We ran rev-vdW-DF2 on a two-dimensional (2D) nanosheet of Cl₂PtTe (space group P1̄, #2) (2-layer) and found that its CBM depth below vacuum is 5.59 eV.

When the (001) O₅Si₂Zn surface (space group Cmcm, #63) (slab thickness = 4.9 Å) is calculated with mTASK, the CBM depth below vacuum is 2.05 eV.